1. isolated Nb atom on a suspended pristine 1T-PtS2 monolayer, transition-state structure for through-plane migration across the sheet: r2SCAN+rVV10 deformation energy of the sheet 7.57 eV
2. one Cs atom on suspended single-layer 1T-TiS2 with a closest-spaced pair of V_S, one per face, transition-state structure for through-plane migration across the sheet: r2SCAN+rVV10 deformation energy of the sheet 3.36 eV
3. one He atom on free-standing graphene with a trivacancy, at the transition state for passing through: r2SCAN+rVV10 deformation energy of the sheet 0.13 eV